DFT results

We ran r2SCAN+U on NiCuAsO4 (P-1, No. 2) and found that its bulk modulus B is 63 GPa.
We ran DFT (r2SCAN) on Nb4Be4N7 (P63/m, No. 176) and found that its calculated density is 6.09 g/cm³, its signed distance to the hull of all other phases (positive above) is 104 meV atom⁻¹ and its atomization energy per atom is 6.13 eV atom⁻¹.
We ran DFT (r2SCAN) on chalcopyrite BeCN2 (110) and found that its ionization energy is 6.37 eV.
When the (001) surface of TlGa2AlAs4 (I-4) is calculated with DFT (r2SCAN), the surface formation energy is 0.70 J/m².
When Pd2RhCa3Sr3 (Pnma, No. 62) is calculated with DFT (r2SCAN), the E_f is -0.42 eV atom⁻¹.
We ran r2SCAN+rVV10 on IrRbSe2 (R-3m, No. 166) and found that its volume per atom is 23.7 A^3/atom.
When ordered K0.25Li0.75MgVSi4O12 (P-1, No. 2) is calculated with DFT (r2SCAN), the volume per atom is 12.4 A^3/atom.
When Sc2ZrB4Bi2 (P-3m1) is calculated with DFT (r2SCAN), the volume per atom is 16.3 A^3/atom.
We ran r2SCAN+U on Ni2Mo3O12 (Pbcn) and found that its net spin moment is 0.00 μB per atom.
We ran DFT (r2SCAN) on the (10-10) surface of WRe2Ni9 (P63/mmc) (slab: large) and found that its *H2O adsorption energy ΔE from r2SCAN is -0.55 eV, its *NH3 adsorption energy ΔE from r2SCAN is -1.07 eV and its adsorption energy of H2O relative to that of NH3 at the r²SCAN level is 0.53 eV.
We ran DFT (r2SCAN) on Ti3HfN (Pmn21, No. 31) and found that its elongation of the Wulff polyhedron is 1.04, its particle flatness (Wulff model) is 1.08, its fraction of the Wulff shape covered by the predominant {hkl} family is 38 %, its Wulff-averaged surface energy is 2.26 J/m², its 5 nm particle formation energy is -0.565 eV atom⁻¹ and its equilibrium crystal shape (ECS) sphericity Ψ is 0.95.
We ran DFT (r2SCAN) on Ba4Sc3O8 (I4/mmm) and found that its largest local moment is 0.20 μ_B, its magnetization is 0.00 T and its energy advantage of parallel spin alignment over the best alternative arrangement is -37 meV per magnetic atom.
We ran DFT (r2SCAN) on Ti10Au4N7 (P-3m1, No. 164) (ISPIN = 1) and found that its volume per atom is 12.1 A^3/atom.
When SnAu2BaSe4 (Pban, No. 50) is calculated with DFT (r2SCAN), the net spin moment is 0.00 μB per atom.
We ran DFT (r2SCAN) on YHfRu2 (P4/mmm) and found that its volume per atom is 18.1 A^3/atom.
When CuSi2N3 (Cc, No. 9) is calculated with DFT (r2SCAN), the calculated density is 4.62 g/cm³, the signed distance to the hull of all other phases (positive above) is 175 meV atom⁻¹ and the atomization energy per atom is 5.42 eV atom⁻¹.